First-principles data

compound & symmetry & method & result \\
\hline
triclinic Rh7Pt4Ga & P-1 & r2SCAN & states at the Fermi level per eV per atom of its element (Rh 4d) 1.49; states at the Fermi level per eV per atom of its element (Pt 5d) 0.89; states at the Fermi level per eV per atom of its element (Ga 4s) 0.047; states at the Fermi level per eV per atom of its element (Ga 4p) 0.12 \\
tetragonal La8Sb5Se & I-4 & r2SCAN+rVV10 & states at the Fermi level per eV per atom of its element (La 5d) 1.52; states at the Fermi level per eV per atom of its element (La 4f) 0.15; states at the Fermi level per eV per atom of its element (Sb 5s) 0.010; states at the Fermi level per eV per atom of its element (Sb 5p) 0.19; states at the Fermi level per eV per atom of its element (Se 4p) 0.10 \\
tetragonal La2RhPt3P4 & P-4m2 & r2SCAN & states at the Fermi level per eV per atom of its element (La 5d) 0.24; states at the Fermi level per eV per atom of its element (La 4f) 0.054; states at the Fermi level per eV per atom of its element (Rh 4d) 0.88; states at the Fermi level per eV per atom of its element (Pt 5d) 0.24; states at the Fermi level per eV per atom of its element (P 3p) 0.22 \\
cubic ZrTa3C4 & Pm-3m & r2SCAN & states at the Fermi level per eV per atom of its element (Zr 4d) 0.27; states at the Fermi level per eV per atom of its element (Ta 5d) 0.43; states at the Fermi level per eV per atom of its element (C 2p) 0.14 \\
tetragonal WRh9Ga2 & P4/mmm & r2SCAN & states at the Fermi level per eV per atom of its element (W 5d) 0.55; states at the Fermi level per eV per atom of its element (Rh 4d) 0.94; states at the Fermi level per eV per atom of its element (Ga 4s) 0.22; states at the Fermi level per eV per atom of its element (Ga 4p) 0.18 \\
HfTa3Co2 & Fmm2 & r2SCAN & states at the Fermi level per eV per atom of its element (Hf 5d) 0.73; states at the Fermi level per eV per atom of its element (Ta 5d) 0.80; states at the Fermi level per eV per atom of its element (Co 3d) 0.63 \\
cubic praseodymium monoarsenide (PrAs) & Fm-3m & r2SCAN+rVV10 & states at the Fermi level per eV per atom of its element (Pr 5d) 0.080; states at the Fermi level per eV per atom of its element (As 4s) 0.00; states at the Fermi level per eV per atom of its element (As 4p) 0.093 \\
monoclinic AgZn2 & Cm & r2SCAN & states at the Fermi level per eV per atom of its element (Ag 4d) 0.035; states at the Fermi level per eV per atom of its element (Zn 3d) 0.005 \\
monoclinic Mg3Cu2Ga4 & C2/m & r2SCAN & states at the Fermi level per eV per atom of its element (Cu 3d) 0.079; states at the Fermi level per eV per atom of its element (Ga 4s) 0.047; states at the Fermi level per eV per atom of its element (Ga 4p) 0.44 \\
monoclinic Fe2Ni5Ir2 & C2/m & r2SCAN & states at the Fermi level per eV per atom of its element (Fe 3d) 0.56; states at the Fermi level per eV per atom of its element (Ni 3d) 0.94; states at the Fermi level per eV per atom of its element (Ir 5d) 0.71 \\
orthorhombic ZrTiPd & Amm2 & r2SCAN & states at the Fermi level per eV per atom of its element (Zr 4d) 1.42; states at the Fermi level per eV per atom of its element (Ti 3d) 1.18; states at the Fermi level per eV per atom of its element (Pd 4d) 0.29 \\
cubic V6FeNi & Pm-3 & r2SCAN & states at the Fermi level per eV per atom of its element (V 3d) 0.68; states at the Fermi level per eV per atom of its element (Fe 3d) 0.38; states at the Fermi level per eV per atom of its element (Ni 3d) 0.66 \\